Calculated properties

transition-state theory on r²SCAN+rVV10 (no better than guessing on published processes) gives the initial uptake of Ge2H6 with no inhibitor on clean germanium (100) with p(2×2) buckled dimers versus amorphous SiO2 with OH groups at a density of 4.1 nm⁻² (gas-phase precursor at a pressure of 10 Pa) (remark: this method missed its lab check on sticking probabilities; first steps on ideal surfaces, not a film's selectivity; one patch of a glass that a learned potential made; the limits are for a further step that takes 1 s or no time; the slab has a lower form; this approach missed its lab check on selectivity; uptake on bare Ge may be too low) a lower bound on log10 of the ratio of the uptake rate on bare Ge to that on SiO2 at 400 °C of 10.4, a lower bound on log10 of the ratio of the uptake rate on bare Ge to that on SiO2 at 500 °C of 7.7, a lower bound on log10 of the ratio of the uptake rate on bare Ge to that on SiO2 at 600 °C of 5.5, an upper-bound log10 relative uptake rate on clean, unpassivated Ge with respect to SiO2 at 400 °C of 12.2, an upper-bound log10 relative uptake rate on clean, unpassivated Ge with respect to SiO2 at 500 °C of 10.9 and an upper-bound log10 relative uptake rate on clean, unpassivated Ge with respect to SiO2 at 600 °C of 9.9.